Calculated properties

At the vdW-DF3-opt2 level, AlB2-type B2Sc in No. 191 shows a DOS near EF (about ±0.4 eV) of 0.297 states/eV per atom.